Formula, Space group, Case, Method, Remark, Result
GaB2PAs2, P3m1, -, DFT-LDA, -, harmonic mean of the directional hole effective masses 0.251 m_e
SnPtS4, -, sheet, SCAN, -, harmonic mean of the directional hole effective masses 0.487 m_e
Li5Cl4Br, I4/mmm, at 16 GPa, r2SCAN+rVV10, -, harmonic mean of the directional hole effective masses 0.754 m_e
MgO8W2Zn, "P2, no. 3", +1.2% [001] uniaxial strain, GGA-PBE, -, harmonic mean of the directional hole effective masses 2.272 m_e
K2NbO6Ta, "R3m, no. 160", "(0001) biaxial strain, ε∥ = +2.25%, ε⊥ = 0", GGA-PBE, doubtful, harmonic mean of the directional hole effective masses 1.718 m_e
tin nitride (Sn3N4), "P31c, no. 159", -, GLLB-SC, doubtful, harmonic mean of the directional hole effective masses 1.890 m_e
AlAs3Ga3Sb, "Pmm2, no. 25", -, DFT-LDA, doubtful: the gap is so narrow that the bands may be inverted, harmonic mean of the directional hole effective masses 0.052 m_e
Br6PTl3, "Fm-3m, no. 225", -, GGA-PBE, -, harmonic mean of the directional hole effective masses 0.067 m_e
ordered In0.25Ga0.75Se, "P3m1, no. 156", -, PBE+D3(BJ), -, harmonic mean of the directional hole effective masses 0.185 m_e
AlGa5P6, "C222, no. 21", "(001) biaxial strain, ε = +1.2%", GLLB-SC, -, harmonic mean of the directional hole effective masses 0.291 m_e
GeO8Si2Zr, "P-1, no. 2", under 12 GPa, r²SCAN, -, harmonic mean of the directional hole effective masses 1.598 m_e
ordered W0.5Mo0.5Se2, -, "2D form, ε_biax = -1% in plane", SCAN, -, harmonic mean of the directional hole effective masses 0.515 m_e
geikielite (MgTiO3), R-3, -, DFT-LDA, doubtful, harmonic mean of the directional hole effective masses 1.999 m_e
Se4Tl3V, "I-43m, no. 217", -, GGA-PBEsol, -, harmonic mean of the directional hole effective masses 0.783 m_e
ordered Hf0.25Ti0.75O2, "C2/m, no. 12", sheared by +1.5% between the [100] and [010] axes, GGA-PBEsol, -, harmonic mean of the directional hole effective masses 2.604 m_e; E_strained − E_unstrained 0.879 meV per atom; shear stress σs 1.727 GPa
CNa2SeZn2, "P4mm, no. 99", -2.4% [001] uniaxial strain, RPBE+D3, -, harmonic mean of the directional hole effective masses 0.835 m_e
Hf3S8Sn, "P-3m1, no. 164", -, GLLB-SC, -, harmonic mean of the directional hole effective masses 0.811 m_e
rock-salt silver chloride, -, +1.5% [110] uniaxial strain, DFT-LDA, doubtful, harmonic mean of the directional hole effective masses 0.635 m_e
LuO3Y, "P6_3/mmc, no. 194", -, SCAN, doubtful, harmonic mean of the directional hole effective masses 1.129 m_e
As2Rb2Sn, "Ibam, no. 72", lattice fixed to that of Cs2SnAs2, r²SCAN, -, harmonic mean of the directional hole effective masses 1.362 m_e
rhombohedral double perovskite Ba2BiO6Ta, -, -, GGA-PBEsol, doubtful, harmonic mean of the directional hole effective masses 0.412 m_e
Ag2CdSe4Si, "I-4, no. 82", -, GGA-PBEsol, -, harmonic mean of the directional hole effective masses 0.804 m_e
Li2PbGeS4, I-4, "-3% biaxial strain in the (001) plane, other dimensions held", PBE+D3(BJ), -, harmonic mean of the directional hole effective masses 0.905 m_e
arsenopyrite (iron arsenic sulfide), -, "(100) biaxial strain, ε = -3%", GGA-PBE, doubtful, harmonic mean of the directional hole effective masses 0.948 m_e; E_strained − E_unstrained 34.66 meV per atom; half-trace of the in-plane stress tensor (compression negative) -13.45 GPa
SnSrTi2O6, Amm2, -, GGA-PBEsol, doubtful, harmonic mean of the directional hole effective masses 1.501 m_e
PtRb2S2, "Immm, no. 71", -, GGA-PBEsol, doubtful, harmonic mean of the directional hole effective masses 1.391 m_e
ordered Ge0.5Si0.5O2, "P6_3, no. 173", under 9 GPa, GGA-PBE, -, harmonic mean of the directional hole effective masses 1.986 m_e
O6Pb2SnZr, "Pmm2, no. 25", -, GGA-PBE, doubtful, harmonic mean of the directional hole effective masses 1.759 m_e
scandium niobate (ScNbO4), "P-4m2, no. 115", lattice fixed to that of AlNbO4, WC, -, harmonic mean of the directional hole effective masses 1.160 m_e
As2MgS6Ti, "R3, no. 146", -, GGA-PBEsol, doubtful, harmonic mean of the directional hole effective masses 0.839 m_e
C4Fe3Ru, "R3, no. 146", -, GGA-PBE, doubtful: the gap is so narrow that the bands may be inverted, harmonic mean of the directional hole effective masses 1.525 m_e
HfPtS4, "P2/m, no. 10", -, rev-vdW-DF2, -, harmonic mean of the directional hole effective masses 0.590 m_e